First-principles data

Task: estimate the HSE06//r2SCAN+rVV10 result for the reaction H2O(g) → O(surface) + H2(g) on bare 2×1-reconstructed diamond(100), dimers symmetric, following oxygen adsorption to 15.8 × 10¹⁴ cm⁻² (lateral cell area of 1.01 nm²) (remark: r2SCAN+rVV10 missed its lab check on metals; a rebuilt layer, which a real surface needn't reach; r2SCAN+rVV10's magnetism here may be an artefact).
Answer: average reaction energy from zero to this coverage -0.24 eV

Task: estimate the HSE06 on r2SCAN+rVV10 geometries result for a free-standing brookite TiO2 nanosheet with (001) faces and 4 cation layers (indexing cell: 9.2 × 5.4 × 5.1 Å, adsorbates: none) (remark: not checked against measurements; the k-mesh can miss a band edge).
Answer: electron affinity measured from the bulk E_C to the mean of the two surface vacuum levels 4.29 eV